Simulation summary

formula	symmetry	case	method	calculated electronic band gap [eV]	experimental value
bixbyite Al2O3	Ia-3	-	PBE	5.22	Al2O3 (α, R-3c): band gap 8.8 eV (direct)
Zn6S3SeTe2	P3m1	under biaxial strain of +1.6% in the (0001) plane	HSE06@PBE	1.30	-